When MoRuIrO6 in P-3m1 (P-3m1 order with 33% unlike pairs) is calculated with optPBE-vdW (remark: not the ground state), the density of states within about 0.4 eV of the Fermi energy is 0.337 states/eV per atom, the spin polarisation near the Fermi level is -18.41 % and the largest single-site spin moment (m_max) is 1.649 Bohr magnetons.
When Zr4S5Se2Te in P3m1 (at 2 GPa) is calculated with SCAN (remark: doubtful: the average over energy may be far from the value at the Fermi level itself, and can even change the other way), the density of states within about 0.4 eV of the Fermi energy is 0.392 states/eV per atom.
When FeAl12 in Im-3 is calculated with mBEEF, the density of states within about 0.4 eV of the Fermi energy is 0.312 states/eV per atom.
We ran GAM on Ta2WVTe8 in P3m1 (remark: doubtful) and found that its density of states within about 0.4 eV of the Fermi energy is 0.547 states/eV per atom.
When FeCoB2 in P21/m (P21/m order with 60% unlike pairs) is calculated with PBEsol, the density of states within about 0.4 eV of the Fermi energy is 0.705 states/eV per atom, the spin polarisation near the Fermi level is -31.35 %, the largest single-site spin moment (m_max) is 0.662 Bohr magnetons and the energy relative to the Amm2 ordering is 8.389 meV atom⁻¹.
We ran r2SCAN on TaW2Mo3Co7 in R3m and found that its density of states within about 0.4 eV of the Fermi energy is 1.058 states/eV per atom, its spin polarisation near the Fermi level is -23.18 % and its largest single-site spin moment (m_max) is 1.825 Bohr magnetons.
We ran PBEsol on Sc2FeZn4Ge2 in I4/mmm (spins ferromagnetic) and found that its density of states within about 0.4 eV of the Fermi energy is 0.473 states/eV per atom, its spin polarisation near the Fermi level is -28.11 % and its largest single-site spin moment (m_max) is 2.139 Bohr magnetons.
When U2Ni3Al in P63/mmc (+1.6% uniaxial strain along [11-20]) is calculated with r2SCAN, the density of states within about 0.4 eV of the Fermi energy is 1.156 states/eV per atom, the spin polarisation near the Fermi level is 14.97 % and the largest single-site spin moment (m_max) is 1.323 Bohr magnetons.